Formula; Symmetry; Method; Result
Zr2SeS; Imma; r²SCAN; "mass density 6.268 g/cm^3; average nearest-neighbor distance 2.671 Å; a 5.127 Å; unit cell dimension b 5.131 Å; length of lattice vector c 11.82 Å; average bond length from S to its 6 closest atoms 2.756 Å"
orthorhombic CaMg5Zn2; Immm, #71; r²SCAN; "mass density 2.732 g/cm^3; average nearest-neighbor distance 2.849 Å; a 3.689 Å; unit cell dimension b 8.687 Å; length of lattice vector c 11.09 Å; average bond length from Zn to its 7 closest atoms 2.840 Å"
Sr2AlGeBi; P21/m; r²SCAN; "mass density 4.916 g/cm^3; average nearest-neighbor distance 2.908 Å; a 8.948 Å; unit cell dimension b 4.427 Å; length of lattice vector c 9.217 Å; conventional unit cell angle β 116.5 degrees"
tetragonal HfTi2ZrO; P4/mmm, #123; r²SCAN; "mass density 7.787 g/cm^3; average nearest-neighbor distance 2.333 Å; average bond length from Hf to its 2 closest atoms 2.223 Å; average bond length from Ti to its 2 closest atoms 2.139 Å"